Simulation summary

Within PW6B95-D3(BJ)//ωB97X-D3(BJ), the post-reaction complex of the silylation ZrF$_{4}$ + SiH$_{2}$Cl$_{2}$ → Zr(SiHCl$_{2}$)F$_{3}$ + HF in the gas phase (singlet) (remark: not checked against measurements) is found to have an enthalpy at 298 K relative to the separated reactants of 156.8 kJ/mol.
An osmium atom occupying a silicon lattice site (OsSi) in quartz (SiO$_{2}$) [P3$_{2}$21] (charge +2, spin 1, about C2 symmetry, nucleus: Si with 4 O at 1.58 to 1.72 Å, 3.27 Å from the atom with the most spin, mean of 2 alike) was studied in r2SCAN on HSE06 geometries (remark: the ground state is unsure; the isotropic part lacks core polarization), where its isotropic ²⁹Si hyperfine coupling a equals -4.60 MHz and its axial ²⁹Si hyperfine coupling b (A∥ = a + 2b) equals -0.95 MHz.
Within PBEsol + Kubo-Greenwood, a random distribution of Ga on the Si sublattice of TiSi$_{2}$ [Fddd] (2.9 per 100 lattice sites, or 4% of the Si sites, atoms at rest, averaged over directions) (remark: the extrapolation to zero broadening is over 20% unsure; may be somewhat high, as the method gives the perfect crystal a resistivity too) is found to have a residual resistivity of 8.0 μΩ cm and a residual resistivity per defect concentration of 2.8 μΩ cm per % of sites.
Within LAK with a full core hole on r2SCAN geometries, an O atom (neighbours Zn at 1.95 Å (which has 4 O), In at 2.10 Å (5 O), In at 2.16 Å (6 O), In at 2.28 Å (6 O)) in amorphous In-Zn mixed oxide with a molar In-to-Zn ratio of 2:1 (defect-free, quenched sample 3, 1 eV broadening, energy scale calibrated to ZnO's measured peak) (remark: such values missed their lab check; a learned potential made the glass) is found to have an onset of the O K-edge absorption (where the cross-section reaches 0.25 Mb) of 531.71 eV, a centroid of the O K-edge absorption (over 528 to 548 eV) of 538.32 eV, a peak energy of the O K-edge absorption (1st of 3 peaks) of 533.7 eV, a peak energy of the O K-edge absorption (2nd of 3 peaks) of 536.6 eV and a peak energy of the O K-edge absorption (3rd of 3 peaks) of 546.5 eV.
Within HISS, O on N's site in Si2N2O [Cmc21] (net spin 0 μB at charge -1 and 1 μB at charge -2, in a metastable form at charge -2) (remark: one charge is never the lowest (negative U)) is found to have a mass-weighted displacement ΔQ between the charge states (-1/-2) of 3.65 amu^½ Å and a largest displacement of an atom between the charge states (-1/-2) of 0.41 Å.
Within BEEF-vdW on rev-vdW-DF2 geometries, an ordered monolayer of the phosphonic acid C18H39O3P (R-PO(OH)2 → RPO3H* + H*, R = octadecyl, H* on a surface anion) on bare rutile TiO2(110) (2.61 molecules per nm², 1 per cell) (remark: not checked against measurements; sensitive to the slab's thickness) is found to have a reaction energy per molecule (from the uncoated surface and the gas, negative if favourable) of -3.17 eV.
An ordered monolayer of the thiol C6HF5S (R-SH → RS* + ½ H2, R = pentafluorophenyl) on bare Ru(0001) surface (3.97 molecules per nm², 2 per cell) was studied in rev-vdW-DF2 (remark: this kind of calculation missed its lab check), where its monolayer thickness (from the uncoated surface's top atom to the molecules', not counting H) equals 7.7 Å.
the product complex for the gas-phase protonolysis reaction WH$_{3}$Br$_{2}$ + H$_{2}$ → WH$_{4}$Br + HBr (doublet) was studied in ωB97X-D3(BJ), where its entropy at 298 K and 1 bar relative to the separated reactants equals -107.0 J/(mol K), its total Hirshfeld charge on the first reactant's atoms equals -0.02 e and its net spin population on the first reactant's atoms equals 0.99.
Within transition-state theory on PBEsol, a single Ni adatom on Pd(100) (remark: the same calculation in r2SCAN+rVV10 missed its lab check on barriers) is found to have a rate per path of hopping in the easiest direction (25 °C) of 0.00012 s⁻¹, a rate per path of hopping in the easiest direction (100 °C) of 0.26 s⁻¹, a rate per path of hopping in the easiest direction (250 °C) of 1500 s⁻¹ and a rate per path of hopping in the easiest direction (400 °C) of 190000 s⁻¹.
Within DD-PBE0 on HSE06 geometries, the titanium–beryllium complex (TiAl–BeAl) in wurtzite AlN [P6$_{3}$mc] (charge +1, spin 1/2, about Cs symmetry, nucleus: N with 3 Al at 1.89 Å, with the most spin) is found to have an isotropic ¹⁴N hyperfine coupling a of 21.4 MHz, an axial ¹⁴N hyperfine coupling b (A∥ = a + 2b) of 35.3 MHz, a quadrupole coupling eQVzz/h of ¹⁴N of 5.78 MHz and a net spin on the atom (in its Voronoi cell) of 0.766 electrons.
Al$_{2}$Pt [Fm$\bar{3}$m] (fluorite-type structure, under a constant hydrostatic tension of 2 GPa, in tension along [100], other stresses relaxed, stress and strain counted from the hydrostatic state) was studied in r2SCAN (remark: past the first instability in r2SCAN), where its true tensile stress (at 25% tensile strain) equals 20.9 GPa, its true tensile stress (at 27.5% tensile strain) equals 23.1 GPa, its true tensile stress (at 30% tensile strain) equals 25.3 GPa, its true tensile stress (at 32.5% tensile strain) equals 27.6 GPa, its true tensile stress (at 35% tensile strain) equals 29.8 GPa and its true tensile stress (at 37.5% tensile strain) equals 31.6 GPa.
Within r2SCAN-D4 on a saddle from the learned potential OrbMol-v2, the abstraction RuOF$_{4}$(g) + GeH$_{3}$(g) → RuOF$_{3}$(g) + GeH$_{3}$F(g) (remark: not checked against measurements; DFT didn't confirm this saddle) is found to have a transition-state electronic energy relative to the separated reactants (doublet path) of -204.7 kJ/mol.
A random O atom in amorphous In-Zn oxide (In:Zn = 1:3) (defect-free) was studied in r2SCAN with a full core hole (remark: such values missed their lab check; a learned potential made the glass), where its centroid of the O K-edge absorption (over 528 to 548 eV, with 1 eV broadening, calibrated to ZnO's measured peak, mean over the 13 sites where it's bonded to 2 In and 2 Zn) equals 538.35 eV, its centroid of the O K-edge absorption (over 528 to 548 eV, with 1 eV broadening, calibrated to ZnO's measured peak, mean over the 4 sites where it's bonded to 3 In and 1 Zn) equals 538.34 eV, its centroid of the O K-edge absorption (over 528 to 548 eV, with 1 eV broadening, calibrated to ZnO's measured peak, mean over the 22 sites where it's bonded to 1 In and 3 Zn) equals 538.55 eV and its centroid of the O K-edge absorption (over 528 to 548 eV, with 1 eV broadening, calibrated to ZnO's measured peak, mean over the 9 sites where it's bonded to 4 Zn) equals 538.67 eV.
Within r2SCAN+rVV10, an N atom (bonded to 2 C and Zr, and to Al of the surface) of intact adsorbed ZrCp(NMe2)3 on amorphous Al$_{2}$O$_{3}$ bearing 7.2 OH groups per square nanometer (coverage 0.45 per nm²) (remark: one small patch, and a learned potential made the glass; the surface is metastable, as it has a lower form; at best metastable, as a reacted form is lower; a bond of the surface opens) is found to have a bond length N-C of 1.48 Å, a bond length N-Zr of 2.36 Å, a bond length N-Al (to the surface) of 1.98 Å and a height above the adsorbate-free surface's top heavy atom of 0.2 Å.
An O atom (bonded to 1 In and 2 Ga at 1.86 to 2.13 Å) in amorphous In-Ga mixed oxide with a molar In-to-Ga ratio of 1:5 (defect-free, quenched sample 3) was studied in HSE06 on r2SCAN geometries (remark: such values missed their lab check; a learned potential made the glass), where its quadrupole coupling C_Q of ¹⁷O equals 6.13 MHz.
Within r2SCAN, O-vacancy defect near the interface of an amorphous Al$_{2}$O$_{3}$ film on amorphous SiO$_{2}$ (6.1 Å into the amorphous SiO2 from interface 1, total charge 0, reaction: among the atoms of Si-Si + HF, a step that breaks F-H and forms Si-H and Si-F) (remark: one path at one site in one model; a more direct path may be much lower; may include a change elsewhere in the stack; not checked against measurements) is found to have a reverse barrier of 4.26 eV.
Within DD-PBE0, interstitial O in amorphous Ga-Zn oxide (Ga:Zn = 2:1) (Fermi level at the conduction band minimum, against ½O2) (remark: a learned potential made the glass; not checked against measurements, and a related check on crystals missed) is found to have a standard deviation over sites of the formation energy (charge 0) of 0.19 eV and a standard deviation over sites of the formation energy (charge -2) of 0.43 eV.
An In atom (bonded to 5 O; to 6 O without the defect; 2.28 Å from the defect) at an O vacancy (charge 0; the missing O was bonded to 4 In; nearest metals In at 1.9 Å, In at 1.9 Å, In at 2.3 Å, In at 2.4 Å and In at 3.8 Å) in amorphous In-Zn mixed oxide with a molar In-to-Zn ratio of 5:1 was studied in HSE06 on r2SCAN geometries (remark: such values missed their lab check, which had only other elements; a learned potential made the glass; it may ionize in a larger cell), where its quadrupole coupling C_Q of ¹¹⁵In equals 285 MHz.
Within TASK, H interstitial near the amorphous Y$_{2}$O$_{3}$/amorphous SiO$_{2}$ interface (5.6 Å into the amorphous Y2O3 from interface 2, bonded to 1 O + 1 Y at charge +1, bonded to 4 Y at charge -2) (remark: one site in one model; a metastable level in HSE06; the glass itself may hold the carrier; the H stays a proton, with its electrons on the stack's own atoms; its depth differs with its charge; the same calculation in HSE06 missed its lab check) is found to have a transition level above valence band of amorphous Y2O3 (0/-1) of 0.89 eV.
Within r2SCAN+rVV10, one Ar atom in amorphous Si$_{44}$O$_{66}$ cell representing SiOₓ at x = 1.5 (at one cell's bottleneck, in a ring of 7 Si and 5 O atoms, centred 2.28 Å from the nearest atom of the undisturbed glass, closest contact Ar to O 2.66 Å, at the transition state) (remark: the glass is a bond-switching model; the top is approximate, as no saddle converged) is found to have a harmonic wavenumber of the guest with the glass held still (highest mode) of 260 cm-1 and a harmonic wavenumber of the guest with the glass held still (2nd highest mode) of 180 cm-1.
A C atom (in C6H5CoO; bonded to O and Co, and to 2 Cu of the surface) of the adsorbed product of the step CoCp(CO)2 → Co(C5H5)(CO)* + CO* on clean Cu(100) surface (coverage 0.99 per nm²) was studied in RPBE ΔSCF on r2SCAN+rVV10 geometries (remark: its lab check passed, but had no case like this; the product may have lower forms), where its core-level C 1s binding energy (from the Fermi level, calibrated to one measured line) equals 285.54 eV.
Within LAK on r2SCAN geometries, a Zn atom (bonded to 4 O; 3.58 Å from the defect) at an O vacancy holding one H (charge +1; as H on metal; the missing O was bonded to 2 In and 2 Zn; nearest metals Zn at 1.9 Å, In at 2.3 Å, Zn at 2.6 Å, In at 2.7 Å and Zn at 3.1 Å) in amorphous In-Zn mixed oxide with a molar In-to-Zn ratio of 1:2 (remark: such values missed their lab check; a learned potential made the glass) is found to have a quadrupole coupling C_Q of ⁶⁷Zn of 25.8 MHz.
Within optB86b-vdW on r2SCAN geometries, a vanadium atom occupying a tantalum lattice site in Ta$_{5}$N$_{6}$ [P6$_{3}$/mcm] (the lowest of the inequivalent sites) (remark: not checked against measurements) is found to have a solution energy (against bulk V and bulk Ta) of -0.22 eV.
A Ga atom (bonded to 5 O; 3.48 Å from the defect) at an O vacancy with one H 2.3 Å away (charge -1; as H on metal; the missing O was bonded to 2 In and 2 Ga; the metals nearest to the vacant site are In at 1.8 Å, Ga at 2.2 Å, In at 2.4 Å, Ga at 2.4 Å and In at 2.8 Å) in amorphous In-Ga-Zn oxide (In:Ga:Zn = 3:2:1) was studied in r2SCAN (remark: such values missed their lab check; a learned potential made the glass; metals trap two of the electrons, and in HSE06 such forms are almost never as stable as charge +1; the sign means little, as η is near 1), where its quadrupole coupling C_Q of ⁷¹Ga equals -20.1 MHz and its field-gradient asymmetry η equals 0.90.
the aqueous cleavage of the Si-O bond of Si(OH)2F-OSi(OH)3 (a cluster model of SiO2) by H3PO4 (2 further explicit waters, etchant at 1 mol/L, associative path) was studied in ωB97M-V/C-PCM//B3LYP-D4 (remark: this method missed its lab check; the change with temperature is unreliable), where its log10 of the Eyring rate per bond in s⁻¹ (80 °C, 1 mol/L of etchant) equals 4.1 and its log10 of the Eyring rate per bond in s⁻¹ (160 °C, 1 mol/L of etchant) equals 3.7.
the aqueous cleavage of the Si-Si bond of SiH(SiH3)2-SiH3 (a cluster model of silicon) by water (4 further explicit waters, in pure water, direct path with no adduct) was studied in PBE0-D3(BJ)/SMD//B3LYP-D4 (remark: this method missed its lab check), where its Gibbs energy barrier at 25 °C (largest rise from the reactants or any minimum reached first) equals 142.8 kJ/mol and its log10 of the Eyring rate per bond in s⁻¹ (25 °C, in pure water) equals -12.2.
the reaction AlH2(N(CH3)3)* → AlH(N(CH3)3)* + H* on Al/Cu-terminated θ-CuAl2(101) was studied in rev-vdW-DF2 (remark: this method puts whole depositions too far uphill), where its reaction energy (each species adsorbed separately) equals -0.20 eV.
The reaction AlMe2* → AlMe* + Me* (further dissociation; following AlMe3 → AlMe2* + Me*; the grafted Al is bonded to two O and one Zn of the surface) on pristine wurtzite ZnO(10$\bar{1}$0) (1.34 nm² cell) was studied in HSE06-D3(BJ)//r2SCAN+rVV10 (remark: not checked against measurements), where its reaction energy equals -0.06 eV.
Within ωB97M-V/SMD//B3LYP-D4, the wet-etch step in which H$_{3}$PO$_{4}$ in water breaks the Si-O bond of the SiO$_{2}$ cluster model Si(OSiH$_{3}$)(OH)$_{2}$-OSiH$_{3}$ (2 further explicit waters, etchant at 1 mol/L, associative path) (remark: this method missed its lab check; in ωB97M-V/SMD it lies below a neighboring minimum, so is no barrier from that side) is found to have a Gibbs energy of the third transition state relative to the separated reactants (Si-O breaks, 25 °C) of 58.7 kJ/mol.
Within r2SCAN, oxygen vacancy with 2 incorporated hydrogen atoms near the interface of amorphous HfO$_{2}$ on amorphous SiO$_{2}$ (5.5 Å into the amorphous SiO2 from interface 1) (remark: one site in one model; one charge is only metastable; the same calculation in HSE06 missed its lab check) is found to have a transition level above valence band of amorphous HfO2 (+1/0) of -0.21 eV.
Within ωB97M-V//r2SCAN+rVV10, the reaction La* + 3 Cl* + 3 H2O(g) → La vacancy + La(OH)3(g) + 3 HCl(g) at a top La atom (originally bonded to 8 Cl) on (10$\bar{1}$0) LaCl$_{3}$ (1.96 nm² cell) (remark: r2SCAN+rVV10 missed its lab check on which materials etch) is found to have an overall reaction energy per atom removed of 7.38 eV.
Within r2SCAN, an O atom (bonded to 3 Ga; to 1 In and 3 Ga without the defect; 2.53 Å from the defect) at an O vacancy (charge 0; the missing O was bonded to 3 Ga; nearest metals Ga at 1.6 Å, Ga at 1.7 Å, Ga at 2.3 Å, Ga at 2.9 Å and Ga at 3.1 Å) in amorphous In-Ga mixed oxide with a molar In-to-Ga ratio of 1:2 (remark: not checked against measurements; a learned potential made the glass; with the core hole its sign may differ) is found to have an initial-state O 1s binding-energy shift (relative to its element's mean in the defect-free film) of -0.17 eV and an initial-state O 1s binding-energy shift (relative to the same atom without the defect) of 0.17 eV.